DFT results

bond scission of adsorbed CH3CH(CH2)OH that gives CH3CH(CH)OH* and H* on rhodium (111)
functional: RPBE//rev-vdW-DF2
transition-state energy relative to the adsorbed reactant: 0.56 eV

bond scission of adsorbed Mo(CH2CHCHCH2)3 that gives Mo(CH2CHCHCH2)2(CH2CHCHCH)* and H* on molybdenum (110)
functional: r2SCAN+rVV10//rev-vdW-DF2
remark: the same calculation in rev-vdW-DF2 missed its lab check; the barrier may be far too high, as the path may not begin at the reactant's lowest pose
transition-state energy relative to the adsorbed reactant: 4.09 eV
transition-state level on the energy profile, with the gas-phase reactant as zero: -2.84 eV

reaction Ta(N(CH3)2)2(NH3)* → Ta(N(CH3)2)2(NH2)* + H* on N-terminated ε-TaN(10-11)
functional: optB88-vdW//rev-vdW-DF2
remark: the same calculation in rev-vdW-DF2 missed its lab check
transition-state energy relative to the adsorbed reactant: 0.70 eV

the reaction cyclo[C(CH2CH3)CH2CH2CH2CH2]* → cyclo[C(CH2CH3)CH2CH2CH2CH]* + H* on Ru(10-15)
functional: r2SCAN+rVV10//rev-vdW-DF2
remark: the same calculation in rev-vdW-DF2 missed its lab check
transition-state energy relative to the adsorbed reactant: 0.05 eV

decomposition of the NO adsorbate to N and O adatoms on mixed Al/Sc-terminated Al3Sc(111)
functional: RPBE//rev-vdW-DF2
transition-state energy relative to the adsorbed reactant: 0.35 eV

the reaction CHCHC* → C2H2* + C* on Mo/N-terminated β-Mo2N(001)
functional: r2SCAN+rVV10//rev-vdW-DF2
remark: the same calculation in rev-vdW-DF2 missed its lab check; the surface itself rearranges
transition-state energy relative to the adsorbed reactant: 0.53 eV

surface reaction SiHF(ads) → SiH(ads) + F(ads) on C49-TiSi2(021) with Si termination (lattice parameters a < c < b)
functional: RPBE//rev-vdW-DF2
transition-state energy relative to the adsorbed reactant: 0.66 eV

bond scission of adsorbed CH3C(C)OH that gives CH3C(C)O* and H* on iridium (111)
functional: optB88-vdW//rev-vdW-DF2
remark: the same calculation in rev-vdW-DF2 missed its lab check
transition-state energy relative to the adsorbed reactant: 0.44 eV

the reaction Al(CH3)3Cl* → Al(CH3)2Cl* + CH3* on Al-terminated Al3Ti(110)
functional: RPBE//rev-vdW-DF2
transition-state energy relative to the adsorbed reactant: 0.48 eV

SiClN(CH3)2(a) → N(CH3)2(a) + SiCl(a) at the Si-terminated NiSi2(111) surface
functional: rev-vdW-DF2
remark: this method missed its lab check
transition-state energy relative to the adsorbed reactant: 0.41 eV

MoI4(a) → MoI3(a) + I(a) on the Si-terminated (110) face of Mo3Si
functional: optB88-vdW//rev-vdW-DF2
remark: the same calculation in rev-vdW-DF2 missed its lab check; it probably has a faster way to split
transition-state energy relative to the adsorbed reactant: 0.27 eV
transition-state level on the energy profile, with the gas-phase reactant as zero: -3.67 eV

reaction CCHCHCHC* → CHCHCHC* + C* on Si-terminated hexagonal MoSi2(10-11)
functional: r2SCAN+rVV10//rev-vdW-DF2
remark: the same calculation in rev-vdW-DF2 missed its lab check; the saddle has no imaginary mode on a rigid slab; the surface itself rearranges; the barrier may be too low, as DFT didn't follow the whole path
transition-state energy relative to the adsorbed reactant: 1.72 eV

bond scission of adsorbed CCHCH(O)CH2CC that gives CCCH2CH(O)CC* and H* on tungsten (110)
functional: RPBE//rev-vdW-DF2
transition-state energy relative to the adsorbed reactant: 0.82 eV

reaction SiH3CH2CHCH2(a) → SiH2CH2CHCH2(a) + H(a) on δ-Ni2Si(100), Ni termination, b < a < c axis convention
functional: optB88-vdW//rev-vdW-DF2
remark: the same calculation in rev-vdW-DF2 missed its lab check; it probably has a faster way to split
transition-state energy relative to the adsorbed reactant: 0.03 eV
transition-state level on the energy profile, with the gas-phase reactant as zero: -2.58 eV